Computed values

C3N6Y2 in C2/m was studied in DFT-HSE06, where its computed band-gap energy equals 3.51 eV.
Within DFT-HSE06, the Br4Cl2IrK2 (001) surface in C2/m (17.5 Å thick film) (remark: doubtful) is found to have a computed band-gap energy of 0.91 eV.
the AuNiPd2 (11-20) surface in R-3m (4.1 Å thick film) was studied in HSE12s, where its computed band-gap energy equals 0.00 eV.
A (110)-cut slab of Cu4PdZn5 (thickness ≈ 8 Å, Mg substituted for the outermost Zn) was studied in WC, where its computed band-gap energy equals 0.00 eV.
the NZr3 (11-20) surface in R-3c (14.0 Å thick film) was studied in DFT-HSE06, where its computed band-gap energy equals 0.00 eV.
CoMnRhSi in F-43m was studied in DFT-HSE06, where its computed band-gap energy equals 0.00 eV.
Within optPBE-vdW, the (001) surface of BaNiGe in Cmce (11.6 Å film) is found to have a computed band-gap energy of 0.00 eV.
Within HSE12, Ru2PdNiGe4 in Pm is found to have a computed band-gap energy of 0.00 eV.